Formula & Symmetry & System & Functional & Remark & Result \\
\hline
[HfF(OH)$_{4}$(H$_{2}$O)]⁻ in aqueous solution & - & geometry: octahedral, multiplicity: 1 & B3LYP-D4/C-PCM with no outer waters & - & bond length from Hf to F 2.052 Å; shortest bond length from Hf to hydroxide 2.039 Å; longest bond length from Hf to hydroxide 2.080 Å; bond length from Hf to water 2.397 Å \\
Cu2O(100) with 5.6 bridging OH per nm² (a model of copper's native oxide) & - & reaction butanal → C4H7O* + H* (by C-H scission), 1.43 nm² cell & HSE06-D3(BJ)//r2SCAN+rVV10 & not checked against measurements & reaction energy (from the separated reactants to the adsorbed products, with the surface annealed) -0.17 eV \\
amorphous Al$_{2}$O$_{3}$ surface with an OH density of 7.2 nm⁻² & - & tricarbonyl(trimethylenemethane)ruthenium adsorbed on a full inhibitor layer of butylphosphonic acid (bound by BuPO3H2 + OH* → PC4H10O3* + H2O; 5.4 per nm²), 1.11 nm² surface unit cell & transition-state theory on ωB97M-V//r2SCAN+rVV10 & not checked against measurements; one patch of a glass that a learned potential made; the reference layer relaxed to a lower form; the slab has a lower form; with estimated vibrations & log10 of the rate constant of molecular desorption in s⁻¹ (150 °C) 11.5; log10 of the rate constant of molecular desorption in s⁻¹ (250 °C) 12.7 \\
m-HfO$_{2}$(001) between two TaN(001) contacts & - & model's only O atom bonded to two Hf and two Ta in the monoclinic HfO2(001) in a stack & PBEsol on r2SCAN geometries & atoms' shifts narrowly missed their lab check; one small model of the interface; the stack has a lower, rebuilt form; the shift's zero is unsure by a few tenths of an eV & initial-state O 1s binding-energy shift (relative to the mean line 3 to 5.5 Å from the metal in the monoclinic HfO2(001)) 0.20 eV \\
CH$_{3}$CH(CH$_{2}$)CH$_{3}$/Al$_{3}$Sc(111), Al/Sc-terminated surface & - & 1.16 nm² surface supercell & optB88-vdW//rev-vdW-DF2 & not checked against measurements; the surface itself rearranges; at best metastable in rev-vdW-DF2; a forced packing, past saturation; may be far too high, as forms that rebuild the surface were set aside & mean formation energy per adsorbate (6.9 per nm², against CH4(g) and H2(g)) 3.40 eV \\
gas-phase reaction GaEt3(NHMe2) → GaEt3 + HNMe2 & - & - & ωB97M-V//PBE0-D3(BJ) & this method missed its lab check & bond dissociation enthalpy at 298 K 86.0 kJ/mol; Gibbs energy of reaction at 298 K and 1 bar 35 kJ/mol; Gibbs energy of reaction at 500 K and 1 bar 0.0 kJ/mol; Gibbs energy of reaction at 700 K and 1 bar -34 kJ/mol \\
alpha-GeTe & - & Gd dopant on a Ge site & r2SCAN+rVV10 with HSE06 band edges & this method missed its lab check & highest stable charge 1 e; lowest stable charge 0.00 e \\
gas-phase reaction MnCp(CO)2(OH2) → MnCp(CO)(OH2) + CO & - & - & ωB97M(2)//PBE0-D3(BJ) & this method missed its lab check; far from the other functionals; a ground state's spin is unsure & bond dissociation enthalpy at 298 K 334.9 kJ/mol \\
PtAl$_{2}$ (platinum dialuminide) & Fm-3m & N bound to the Al vacancy & r2SCAN+rVV10 on rescaled r2SCAN geometries & not checked against measurements; a lower, broken-up form of the interstitial isn't counted & log10 of the vacancies per host atom needed to trap half of the N (100 °C) -14.3; log10 of the vacancies per host atom needed to trap half of the N (400 °C) -8.1; log10 of the vacancies per host atom needed to trap half of the N (800 °C) -5.2 \\
wurtzite GaN co-doped with Ca (16.7% of cation sites) and Hf (16.7% of cation sites) & - & stress-free, Ga$_{32}$Ca$_{8}$Hf$_{8}$N$_{48}$ SQS supercell, one configuration & HSE06 hybrid DFT & not checked against measurements & electromechanical coupling kt² 5.8 % \\
reaction cyclo[CH2CH2CH2CH2CH2]* → cyclo[CH2CH2CH2CH2CH]* + H* on Si-terminated hexagonal MoSi2(10-11) & - & - & RPBE//rev-vdW-DF2 & the barrier may be too low, as DFT didn't follow the whole path & energy of the transition state relative to the gas-phase reactant 2.01 eV \\
gas-phase reaction Ta(NEt)Et3 → Ta(NEt)HEt2 + C2H4 & - & - & CCSD(T)//ωB97M-V & not checked against measurements; the saddle lies below the separated products & activation enthalpy at 298 K (one step) 111.6 kJ/mol \\